DFT results

We ran r2SCAN on HSE06 geometries on the boron-vacancy pair (B_Al–v_N) in aluminum nitride (charge 0, spin 1/2, about Cs symmetry, nucleus: Al with 4 N at 1.88 to 1.91 Å, 2.87 Å from the atom with the most spin, mean of 2 alike, the higher in isotropic coupling's size of 2 such) (remark: the isotropic part lacks core polarization) and found that its isotropic ²⁷Al HFCC is 41.3 MHz and its ²⁷Al anisotropic hyperfine constant b (A∥ = a + 2b) is 2.13 MHz.
When CH2CH2I on Cl-precovered Mo(110) (8.9 Cl/nm²) (slab cell with a surface area of 1.12 nm²) is calculated with RPBE//rev-vdW-DF2 (remark: the same calculation in rev-vdW-DF2 missed its lab check on clean surfaces; the layer rearranges into a higher form than its reference, and a lower one may exist), the formation energy relative to CH4(g), HI(g) and H2(g) is 3.87 eV.